Computed values

Crystal; Symmetry; System; Functional; Theoretical min. direct gap [eV]; experimental value
GaAlN2; P3m1; +1% uniaxial strain along [11-20]; SCAN; 3.405; -
cubic diamond (C); -; -0.5% uniaxial strain along [110]; r²SCAN; 5.797; unstrained C (diamond, Fd-3m): smallest direct gap 7.02 eV (single crystal, 295 K, type IIb, optical)